DFT results

compound & symmetry & system & theory & remark & result \\
\hline
orthorhombic MoW$_{2}$N$_{3}$ & Amm2 & -1% biaxial strain in the (001) plane & DFT-r2SCAN & doubtful & strain energy per atom 5.447 meV/atom \\
cubic ordered NaBr$_{0.25}$Cl$_{0.75}$ & Pm-3m & +3% biaxial strain in the (001) plane & DFT-PBEsol & - & strain energy per atom 5.652 meV/atom; average in-plane stress (tensile positive) 1.451 GPa \\
monoclinic ZrPb$_{2}$GeN$_{4}$ & Cm & -2% biaxial strain in the (100) plane & PET-MAD-S 1.6 (machine-learned potential) & - & strain energy per atom 5.891 meV/atom; average in-plane stress (tensile positive) -2.939 GPa \\
Sc3AlN4 & Pm & -1% biaxial strain in the (010) plane & SCAN & doubtful: it includes the strain energy of another functional's geometry & strain energy per atom 0.151 meV/atom \\
HfNbTi$_2$O$_8$ & P422 & under biaxial strain of -2.4% in the (100) plane, other dimensions fixed & SevenNet-0 (machine-learned potential) & doubtful: the cells may differ in a second way, such as a distortion that only some of them made, so their differences needn't come from the stated change & strain energy per atom 18.66 meV/atom; average in-plane stress (tensile positive) -13.31 GPa \\
half-Heusler CuMgSb & - & +0.75% biaxial strain in the (001) plane & PET-MAD-S 1.6 (machine-learned potential) & - & strain energy per atom 0.777 meV/atom; average in-plane stress (tensile positive) 0.841 GPa \\
rhombohedral InAlO$_{3}$ & R3c & -3% uniaxial strain along [11-20] & DFT (LDA) & - & strain energy per atom 8.759 meV/atom; σ (uniaxial, tension positive) -9.319 GPa \\
rhombohedral TiNiO$_{3}$ & R3c & +1% biaxial strain in the (0001) plane & PET-OMat-S (machine-learned potential) & - & strain energy per atom 2.170 meV/atom; average in-plane stress (tensile positive) 3.246 GPa \\
rhombohedral SnFe$_{2}$PbO$_{6}$ & R3 & +4.5% shear strain between [1-100] and [11-20] & PET-OMat-S (machine-learned potential) & - & strain energy per atom 4.920 meV/atom; shear stress 2.774 GPa \\
monoclinic ordered In$_{0.875}$Ga$_{0.125}$As & Pm & -2.25% biaxial strain in the (001) plane & DFT-PBE & - & strain energy per atom 10.18 meV/atom; average in-plane stress (tensile positive) -2.577 GPa \\
hexagonal Al$_{6}$Ni$_{4}$HfBa & P6/mmm & -2.4% biaxial strain in the (0001) plane & SevenNet-0 (machine-learned potential) & - & strain energy per atom 12.68 meV/atom; average in-plane stress (tensile positive) -5.480 GPa \\
GeSiN2O & Cc & +2% uniaxial strain along [010] & MACE-MPA-0+D3(BJ) (machine-learned potential) & - & strain energy per atom 2.509 meV/atom; σ (uniaxial, tension positive) 3.117 GPa \\